DFT results

At the vdW-DF3-opt2 level, CoAlGe (space group #74) (remark: doubtful: it includes the strain energy of another functional's geometry) shows an energy relative to the P4/nmm order of -20.76 meV/atom.
At the HSE level, ordered InAs₀.₅P₀.₅ (space group #74) (remark: doubtful: it includes the strain energy of another functional's geometry) shows an energy relative to the P4/nmm order of 2.127 meV/atom.